{"formula": "4H-SiC", "sg": "P63mc", "case": "Be on Si's site next to interstitial O, 4H polytype, charge 0, on the Si site with 4 C at 1.89 to 1.90 Å", "xc": "r²SCAN", "remark": "such values missed their lab check", "ΔEB(C 1s) relative to the perfect crystal (initial state, mean of 2 atoms 1.9 Å from the defect centre) [eV]": 1.95, "initial-state shift in C 1s core-electron binding energy (ΔCEBE) from its perfect-crystal value, for a single atom 2.0 Å from the defect center [eV]": -1.00, "initial-state shift in C 1s core-electron binding energy (ΔCEBE) from its perfect-crystal value, for a single atom 2.1 Å from the defect center [eV]": -0.81, "initial-state shift in Si 2p core-electron binding energy (ΔCEBE) from its perfect-crystal value, for a single atom 2.9 Å from the defect center [eV]": -0.11, "ΔEB(Si 2p) relative to the perfect crystal (initial state, mean of 2 atoms 3.0 Å from the defect centre) [eV]": 0.39, "silicon 2p initial-state chemical shift in binding energy, referenced to the perfect lattice and averaged over the 2 atoms in the lower-valued of 2 distinct sets lying 3.1 Å from the centre of the defect [eV]": -0.28}